Computed values

low-density a-InGaZnO$_{4}$ (ρ = 5.24 g/cm³), Ga atom (neighbours O at 1.87, 1.90, 1.90, 1.94 and 1.98 Å; nearest metal Ga at 2.69 Å; 4.98 Å from the defect) at an O vacancy holding one H (charge 0; as H on metal; the missing O was bonded to 1 In, 1 Ga and 1 Zn; nearest metals Ga at 1.9 Å, Zn at 2.3 Å, In at 2.3 Å, Zn at 2.7 Å and In at 3.2 Å) | HSE06 on r2SCAN geometries (remark: not checked against measurements; a learned potential made the glass; it may ionize in a larger cell; this method's Ga and In couplings were 30 to 70% too small in two measured radicals; the isotropic part lacks core polarization; this form is never the stable one in HSE06) | isotropic ⁶⁹Ga hyperfine coupling: 68.2 MHz | principal ⁶⁹Ga hyperfine value (smallest in size): 65.2 MHz | principal ⁶⁹Ga hyperfine value (middle in size): 65.6 MHz | principal ⁶⁹Ga hyperfine value (largest in size): 73.8 MHz
amorphous In-Ga-Zn oxide (In:Ga:Zn = 1:3:6), Ga atom (neighbours O at 1.82, 1.83, 1.84 and 1.86 Å; nearest metal Zn at 2.91 Å; 2.6 Å from the defect) at interstitial H (charge 0; as H on metal; nearest metals Zn at 1.7 Å, In at 2.3 Å, Zn at 2.5 Å, Ga at 2.6 Å and Ga at 3.2 Å) | HSE06 on r2SCAN geometries (remark: a learned potential made the glass; the structure isn't a minimum in HSE06; this method's Ga and In couplings were 30 to 70% too small in two measured radicals; the isotropic part lacks core polarization; this form is never the stable one in HSE06) | isotropic ⁶⁹Ga hyperfine coupling: -23.3 MHz | principal ⁶⁹Ga hyperfine value (smallest in size): -22.6 MHz | principal ⁶⁹Ga hyperfine value (middle in size): -23.3 MHz | principal ⁶⁹Ga hyperfine value (largest in size): -23.9 MHz
amorphous Ga$_{2}$O$_{3}$, Ga atom (neighbours O at 1.87, 1.93 and 1.96 Å; nearest metal Ga at 3.16 Å; 1.71 Å from the defect) with the most spin in its sphere at an O vacancy (charge +1; the missing O was bonded to 3 Ga; nearest metals Ga at 1.7 Å, Ga at 2.5 Å, Ga at 2.6 Å, Ga at 3.6 Å and Ga at 3.6 Å) | DFT (r2SCAN) (remark: not checked against measurements; a learned potential made the glass; this method's Ga and In couplings were 30 to 70% too small in two measured radicals; the isotropic part lacks core polarization; this form is never the stable one in HSE06) | isotropic ⁶⁹Ga hyperfine coupling: 4381 MHz | principal ⁶⁹Ga hyperfine value (smallest in size): 4305 MHz | principal ⁶⁹Ga hyperfine value (middle in size): 4306 MHz | principal ⁶⁹Ga hyperfine value (largest in size): 4534 MHz
amorphous Ga-Zn oxide (Ga:Zn = 5:1), Ga atom (neighbours O at 1.85, 1.87 and 1.87 Å; H at 1.61 Å; nearest metal Ga at 2.79 Å; 1.61 Å from the defect) at an O vacancy holding one H (charge 0; as H on metal; the missing O was bonded to 2 Ga and 1 Zn; nearest metals Ga at 1.6 Å, Ga at 1.8 Å, Zn at 2.2 Å, Ga at 2.9 Å and Ga at 3.1 Å) | DFT (r2SCAN) (remark: not checked against measurements; a learned potential made the glass; it may ionize in a larger cell; this method's Ga and In couplings were 30 to 70% too small in two measured radicals; the isotropic part lacks core polarization; this form is never the stable one in HSE06) | isotropic ⁶⁹Ga hyperfine coupling: -175 MHz | principal ⁶⁹Ga hyperfine value (smallest in size): -148 MHz | principal ⁶⁹Ga hyperfine value (middle in size): -186 MHz | principal ⁶⁹Ga hyperfine value (largest in size): -191 MHz
amorphous In-Ga-O with In:Ga = 1:2, Ga atom (neighbours O at 1.80, 1.84, 1.84 and 1.88 Å; nearest metal Ga at 2.95 Å; 2.62 Å from the defect) at interstitial H (charge 0; as H on metal; nearest metals Ga at 2.1 Å, Ga at 2.5 Å, In at 2.5 Å, Ga at 2.6 Å and Ga at 3.1 Å) | HSE06 on r2SCAN geometries (remark: a learned potential made the glass; this method's Ga and In couplings were 30 to 70% too small in two measured radicals; the isotropic part lacks core polarization; this form is never the stable one in HSE06) | isotropic ⁶⁹Ga hyperfine coupling: -20.6 MHz | principal ⁶⁹Ga hyperfine value (smallest in size): -20.2 MHz | principal ⁶⁹Ga hyperfine value (middle in size): -20.6 MHz | principal ⁶⁹Ga hyperfine value (largest in size): -21.0 MHz
amorphous Ga-Zn-O with Ga:Zn = 2:1, Ga atom (neighbours O at 1.85, 1.88 and 1.89 Å; nearest metal Ga at 3.04 Å; 1.84 Å from the defect) with the most spin in its sphere at an O vacancy holding one H (charge 0; as H on metal; the missing O was bonded to 2 Ga and 1 Zn; nearest metals Ga at 1.8 Å, Ga at 2.1 Å, Zn at 2.4 Å, Ga at 3.6 Å and Ga at 3.6 Å) | DFT (r2SCAN) (remark: not checked against measurements; a learned potential made the glass; it may ionize in a larger cell; this method's Ga and In couplings were 30 to 70% too small in two measured radicals; the isotropic part lacks core polarization; this form is never the stable one in HSE06) | isotropic ⁶⁹Ga hyperfine coupling: 3691 MHz | principal ⁶⁹Ga hyperfine value (smallest in size): 3621 MHz | principal ⁶⁹Ga hyperfine value (middle in size): 3622 MHz | principal ⁶⁹Ga hyperfine value (largest in size): 3832 MHz
amorphous Ga-Zn-O with Ga:Zn = 1:1, Ga atom (neighbours O at 1.83, 1.85, 1.86 and 1.92 Å; nearest metal Zn at 2.93 Å; 6.03 Å from the defect) at an O vacancy holding one H (charge 0; as H on metal; the missing O was bonded to 3 Ga; nearest metals Ga at 1.8 Å, Ga at 1.9 Å, Ga at 2.3 Å, Zn at 3.1 Å and Zn at 3.2 Å) | LAK on r2SCAN geometries (remark: not checked against measurements; a learned potential made the glass; the isotropic part lacks core polarization; this form is never the stable one in HSE06) | isotropic ⁶⁹Ga hyperfine coupling: -20.2 MHz | principal ⁶⁹Ga hyperfine value (smallest in size): -19.5 MHz | principal ⁶⁹Ga hyperfine value (middle in size): -20.2 MHz | principal ⁶⁹Ga hyperfine value (largest in size): -20.9 MHz
amorphous Ga-Zn-O with Ga:Zn = 1:5, Ga atom (neighbours O at 1.83, 1.83 and 1.87 Å; nearest metal Zn at 2.80 Å; 1.69 Å from the defect) with the most spin in its sphere at an O vacancy (charge +1; the missing O was bonded to 1 Ga and 3 Zn; nearest metals Ga at 1.7 Å, Zn at 1.8 Å, Zn at 2.8 Å, Zn at 2.8 Å and Zn at 3.1 Å) | HSE06 on r2SCAN geometries (remark: not checked against measurements; a learned potential made the glass; this method's Ga and In couplings were 30 to 70% too small in two measured radicals; the isotropic part lacks core polarization; this form is never the stable one in HSE06) | isotropic ⁶⁹Ga hyperfine coupling: 1441 MHz | principal ⁶⁹Ga hyperfine value (smallest in size): 1369 MHz | principal ⁶⁹Ga hyperfine value (middle in size): 1373 MHz | principal ⁶⁹Ga hyperfine value (largest in size): 1579 MHz
amorphous In-Ga-O with In:Ga = 1:5, Ga atom (neighbours O at 1.83, 1.84 and 1.89 Å; nearest metal Ga at 2.82 Å; 3.1 Å from the defect) with the most spin in its sphere at an O vacancy holding one H (charge 0; as H on metal; the missing O was bonded to 3 Ga; nearest metals Ga at 1.8 Å, Ga at 2.0 Å, Ga at 2.7 Å, Ga at 3.1 Å and Ga at 3.4 Å) | LAK on r2SCAN geometries (remark: not checked against measurements; a learned potential made the glass; the isotropic part lacks core polarization; this form is never the stable one in HSE06) | isotropic ⁶⁹Ga hyperfine coupling: 2960 MHz | principal ⁶⁹Ga hyperfine value (smallest in size): 2881 MHz | principal ⁶⁹Ga hyperfine value (middle in size): 2883 MHz | principal ⁶⁹Ga hyperfine value (largest in size): 3117 MHz
amorphous In-Ga-Zn-O (In:Ga:Zn = 1:4:1), Ga atom (neighbours O at 1.81, 1.88, 1.90 and 1.95 Å; nearest metal Ga at 2.75 Å; 2.08 Å from the defect) at an O vacancy (charge +1; the missing O was bonded to 3 Ga; nearest metals Ga at 1.7 Å, Ga at 2.0 Å, Ga at 2.1 Å, Ga at 2.8 Å and Ga at 3.4 Å) | LAK on r2SCAN geometries (remark: not checked against measurements; a learned potential made the glass; the isotropic part lacks core polarization; this form is never the stable one in HSE06) | isotropic ⁶⁹Ga hyperfine coupling: 59.9 MHz | principal ⁶⁹Ga hyperfine value (smallest in size): 52.0 MHz | principal ⁶⁹Ga hyperfine value (middle in size): 54.6 MHz | principal ⁶⁹Ga hyperfine value (largest in size): 73.2 MHz
amorphous In-Ga-O with In:Ga = 1:1, Ga atom (neighbours O at 1.83, 1.84 and 1.86 Å; nearest metal Ga at 3.09 Å; 1.74 Å from the defect) at an O vacancy (charge +1; the missing O was bonded to 1 In and 2 Ga; nearest metals Ga at 1.7 Å, In at 1.9 Å, Ga at 2.5 Å, Ga at 3.3 Å and In at 3.4 Å) | LAK on r2SCAN geometries (remark: not checked against measurements; a learned potential made the glass; the isotropic part lacks core polarization; this form is never the stable one in HSE06) | isotropic ⁶⁹Ga hyperfine coupling: 788 MHz | principal ⁶⁹Ga hyperfine value (smallest in size): 732 MHz | principal ⁶⁹Ga hyperfine value (middle in size): 734 MHz | principal ⁶⁹Ga hyperfine value (largest in size): 897 MHz
amorphous In-Ga-Zn oxide (In:Ga:Zn = 1:3:2), Ga atom (neighbours O at 1.80, 1.87 and 1.90 Å; nearest metal Zn at 2.79 Å; 1.58 Å from the defect) at an O vacancy (charge +1; the missing O was bonded to 1 Ga and 3 Zn; nearest metals Zn at 1.4 Å, Ga at 1.6 Å, Ga at 3.2 Å, Zn at 3.2 Å and Ga at 3.6 Å) | LAK on r2SCAN geometries (remark: not checked against measurements; a learned potential made the glass; the isotropic part lacks core polarization; this form is never the stable one in HSE06) | isotropic ⁶⁹Ga hyperfine coupling: 931 MHz | principal ⁶⁹Ga hyperfine value (smallest in size): 868 MHz | principal ⁶⁹Ga hyperfine value (middle in size): 872 MHz | principal ⁶⁹Ga hyperfine value (largest in size): 1054 MHz